Computed values

Crystal, Space group, System, Method, Remark, Average distance between the defect Li atom and 3 neighboring Si atoms [Å]
diamond cubic Si, Fd-3m, "Pt on Si's site next to interstitial Li, charge 0, Cs but nearly C3v symmetry", RPBE at r²SCAN's lattice, the ground state's spin is unsure; may depend on the cell's size and k-points, 2.453